DFT results

CaF2 (Fm-3m), Ga migration by the interstitial mechanism, path: the lowest for long-range travel, charge +1 by r2SCAN (remark: not checked against measurements) => migration barrier 1.62 eV
RhAl (Pm-3m), Re diffusing by the vacancy mechanism, on Al's site, paired with a vacancy of Al by r2SCAN (remark: not checked against measurements; activation energies built on it missed their lab check) => migration barrier (in all three dimensions) 3.47 eV, top of the highest hop in which the guest moves (above the lowest guest-vacancy pair) 3.47 eV
Pd2Si (P-62m), migration of the Sb interstitial by PBEsol on r2SCAN geometries (remark: not checked against measurements; a lower, disordered structure isn't counted) => migration barrier (along [001]) 3.40 eV, upper bound on the migration barrier (in all three dimensions) 3.87 eV, solution energy at the highest saddle (against bulk Sb) 4.62 eV
cuprite Cu2O, migration of the N interstitial, path: the lowest for long-range travel, charge +1 by r2SCAN (remark: not checked against measurements) => migration barrier 0.98 eV
Ni2Si (Pnma), Cr diffusing by the vacancy mechanism, on Ni's site, paired with a vacancy of Ni, axes b < a < c by r2SCAN (remark: not checked against measurements; activation energies built on it missed their lab check) => migration barrier (along [010]) 1.63 eV, upper bound on the migration barrier (within the (100) plane) 1.71 eV, upper bound on the migration barrier (in all three dimensions) 1.87 eV, top of the highest hop in which the guest moves (above the lowest guest-vacancy pair) 1.25 eV
IrAl (Pm-3m), Ta migration by the vacancy mechanism, on Ir's site, paired with a vacancy of Ir by r2SCAN (remark: not checked against measurements; the ideal crystal is unstable in this method; an upper bound; activation energies built on it missed their lab check) => migration barrier (in all three dimensions) 5.05 eV, top of the highest hop in which the guest moves (above the lowest guest-vacancy pair) 3.16 eV
Hf (P63/mmc), Zr migration by the vacancy mechanism, on Hf's site, paired with a vacancy of Hf by RPBE on r2SCAN geometries (remark: not checked against measurements) => migration barrier (in all three dimensions) 0.99 eV, top of the highest hop in which the guest moves (above the lowest guest-vacancy pair) 0.77 eV, solute-vacancy binding energy (positive if they attract) 0.04 eV
Ta2N (P-31m), migration of the vanadium interstitial by r2SCAN (remark: not checked against measurements) => migration barrier (within the (001) plane) 0.83 eV, migration barrier (in all three dimensions) 0.92 eV, solution energy at the highest saddle (against bulk V) 7.33 eV
V-site vacancy on the Si-terminated (10-12) surface of C40 VSi2, ideal cut, lowest-energy termination by RPBE (remark: the same calculation in r2SCAN missed its lab check on pure metals' adatoms; its lowest form is Si vacancy plus Si on V's site; a lower path may exist; uses lower magnetic states in which it wasn't relaxed; this ideal face wouldn't be stable in equilibrium) => migration barrier (along [010]) 3.20 eV, activation energy of diffusion, formation plus migration (along [010], stoichiometric crystal at 300 °C) 4.19 eV, migration barrier counted from the lowest metastable state on its path (along [010]) 2.88 eV, migration barrier (across [010]) 3.19 eV, activation energy of diffusion, formation plus migration (across [010], stoichiometric crystal at 300 °C) 4.18 eV, migration barrier counted from the lowest metastable state on its path (across [010]) 2.80 eV
IrSi (Pnma), vanadium diffusing by the vacancy mechanism, on Ir's site, paired with a vacancy of Ir, axes b < a < c by PBEsol on r2SCAN geometries (remark: not checked against measurements; an upper bound; activation energies built on it missed their lab check) => migration barrier (within the (011) plane) 3.16 eV, upper bound on the migration barrier (in all three dimensions) 3.23 eV, top of the highest hop in which the guest moves (above the lowest guest-vacancy pair) 3.06 eV
MoC (P-6m2), Si diffusing by the vacancy mechanism, on C's site, paired with a vacancy of C by HSE06 on r2SCAN geometries (remark: not checked against measurements; a hybrid on so coarse a k-mesh is unreliable in a metal; activation energies built on it missed their lab check) => migration barrier (within the (001) plane) 2.66 eV
WSi2 (I4/mmm), Pd migration by the vacancy mechanism, on Si's site, paired with a vacancy of Si by optB86b-vdW on r2SCAN geometries (remark: not checked against measurements; activation energies built on it missed their lab check) => migration barrier (within the (001) plane) 0.45 eV, upper bound on the migration barrier (in all three dimensions) 2.11 eV, top of the highest hop in which the guest moves (above the lowest guest-vacancy pair) 0.20 eV
NbB2 (P6/mmm), Mn diffusing by the vacancy mechanism, on Nb's site, paired with a vacancy of Nb by RPBE on r2SCAN geometries (remark: not checked against measurements; an upper bound; activation energies built on it missed their lab check) => migration barrier (within the (001) plane) 5.06 eV, upper bound on the migration barrier (in all three dimensions) 7.09 eV, top of the highest hop in which the guest moves (above the lowest guest-vacancy pair) 1.91 eV
diffusion of the interstitial C along the coincidence interface of tetragonal WSi2(110) with Ta-terminated WC-type TaN(0001), matched at 4:9 surface cells, rotated by 0.2°, TaN strained by 3.1% and 2.3% by r2SCAN (remark: this method missed its lab check; an idealized interface) => migration barrier (along [-111]) 2.10 eV, migration barrier (in the plane, perpendicular to [-111]) 2.31 eV, migration barrier in the easiest direction minus the bulk's 1.21 eV, migration barrier in the easiest direction minus the bulk's, plus the segregation energy -3.26 eV
W (Pm-3n), Mn diffusing by the vacancy mechanism, on W's site, paired with a vacancy of W by PBEsol on r2SCAN geometries (remark: not checked against measurements) => migration barrier (in all three dimensions) 2.76 eV, top of the highest hop in which the guest moves (above the lowest guest-vacancy pair) 2.58 eV, solute-vacancy binding energy (positive if they attract) -0.01 eV
RuSi (Pm-3m), Y migration by the vacancy mechanism, on Ru's site, paired with a vacancy of Ru by RPBE on r2SCAN geometries (remark: not checked against measurements; an upper bound; activation energies built on it missed their lab check) => migration barrier (in all three dimensions) 2.96 eV, top of the highest hop in which the guest moves (above the lowest guest-vacancy pair) 1.88 eV
TiB2 (P6/mmm), Li migration by the interstitial mechanism by PBEsol on r2SCAN geometries (remark: not checked against measurements) => migration barrier (within the (001) plane) 0.35 eV, migration barrier (in all three dimensions) 1.82 eV
TaN (P-62m), Mn migration by the interstitial mechanism by r2SCAN (remark: not checked against measurements; a lower path may be missing) => migration barrier (along [001]) 1.37 eV, upper bound on the migration barrier (in all three dimensions) 1.79 eV
NbN (P-6m2), Ni diffusing by the vacancy mechanism, on N's site, paired with a vacancy of N by PBEsol on r2SCAN geometries (remark: not checked against measurements; activation energies built on it missed their lab check) => migration barrier (within the (001) plane) 2.46 eV, upper bound on the migration barrier (in all three dimensions) 5.53 eV, top of the highest hop in which the guest moves (above the lowest guest-vacancy pair) 0.50 eV
TaSi2 (P6_222), Sc diffusing by the vacancy mechanism, on Ta's site, paired with a vacancy of Ta by RPBE on r2SCAN geometries (remark: not checked against measurements; an upper bound; activation energies built on it missed their lab check) => migration barrier (along [001]) 5.42 eV, upper bound on the migration barrier (in all three dimensions) 5.48 eV, top of the highest hop in which the guest moves (above the lowest guest-vacancy pair) 5.35 eV
monoclinic ZrO2 (P2_1/c), migration of the Co interstitial, path: the lowest for long-range travel within one plane, charge +3 by r2SCAN (remark: a change of spin could lower the barrier; not checked against measurements) => migration barrier 3.18 eV
Ti3SiC2 (P6_3/mmc), Pd diffusing by the vacancy mechanism, on Si's site, paired with a vacancy of Si by PBEsol on r2SCAN geometries (remark: not checked against measurements; activation energies built on it missed their lab check) => migration barrier (within the (001) plane) 0.79 eV, top of the highest hop in which the guest moves (above the lowest guest-vacancy pair) 0.25 eV
Mo3Si (Pm-3n), Pt diffusing by the vacancy mechanism, on Mo's site, paired with a vacancy of Mo by r2SCAN (remark: not checked against measurements; an upper bound; activation energies built on it missed their lab check) => migration barrier (along [010]) 3.06 eV, upper bound on the migration barrier (in all three dimensions) 3.28 eV, top of the highest hop in which the guest moves (above the lowest guest-vacancy pair) 1.79 eV
zircon-type HfSiO4, migration of the Mo interstitial, path: the lowest for long-range travel along one line, charge +2 by r2SCAN (remark: not checked against measurements) => migration barrier 1.08 eV, migration volume (positive if pressure raises the barrier) 2.8 Å³
Ni3Si (Pm-3m), Bi diffusing by the vacancy mechanism, starting from Bi on Ni's site and a vacancy of Ni, whose lowest pair has Bi moved to Si's site by optB86b-vdW on r2SCAN geometries (remark: not checked against measurements; an upper bound; activation energies built on it missed their lab check) => migration barrier (in all three dimensions) 2.19 eV, top of the highest hop in which the guest moves (above the lowest guest-vacancy pair) 1.28 eV
ZrSi2 (Cmcm), Mn diffusing by the vacancy mechanism, on Zr's site, paired with a vacancy of Zr, axes c < a < b by r2SCAN (remark: not checked against measurements; activation energies built on it missed their lab check) => migration barrier (along [100]) 3.86 eV, upper bound on the migration barrier (within the (010) plane) 3.98 eV, upper bound on the migration barrier (in all three dimensions) 5.18 eV, top of the highest hop in which the guest moves (above the lowest guest-vacancy pair) 2.27 eV
bixbyite Sc2O3, migration of the Ge_Sc–V_Sc pair, path: the lowest for long-range travel, charge -2 by PBEsol (remark: not checked against measurements) => migration barrier 2.21 eV
θ-Al2O3 (C2/m), Pt migration by the interstitial mechanism, path: the lowest for long-range travel along one line, charge 0 by PBEsol (remark: not checked against measurements) => migration barrier 0.96 eV, migration volume (positive if pressure raises the barrier) 2.0 Å³, slope of the migration barrier with tensile biaxial strain in the (001) plane -34 meV/%, slope of the migration barrier with tensile strain under uniaxial stress along [100] -15 meV/%
diffusion of the interstitial C along the Σ5 (310)[001] symmetric tilt grain boundary in θ-CuAl2 by r2SCAN (remark: not checked against measurements; some host atoms leave their sites in the lowest form) => migration barrier (along [001]) 0.62 eV, migration barrier (along [1-30]) 2.04 eV, migration barrier in the easiest direction minus the bulk's -0.23 eV, migration barrier in the easiest direction minus the bulk's, plus the segregation energy -0.52 eV
MoP (P-6m2), Pd diffusing by the vacancy mechanism, on P's site, paired with a vacancy of P by RPBE on r2SCAN geometries (remark: not checked against measurements; activation energies built on it missed their lab check) => migration barrier (within the (001) plane) 1.61 eV, upper bound on the migration barrier (in all three dimensions) 3.60 eV, top of the highest hop in which the guest moves (above the lowest guest-vacancy pair) 1.18 eV
HfB2 (P6/mmm), W diffusing by the vacancy mechanism, on Hf's site, paired with a vacancy of Hf by RPBE on r2SCAN geometries (remark: not checked against measurements; a lower path may be missing; activation energies built on it missed their lab check) => migration barrier (within the (001) plane) 6.77 eV, top of the highest hop in which the guest moves (above the lowest guest-vacancy pair) 6.77 eV
diffusion of the pair of substitutional Cl and a vacancy on Co sites in bulk CoSi2 by r2SCAN (remark: this method missed its lab check; a path might leave an antisite behind) => migration barrier 2.72 eV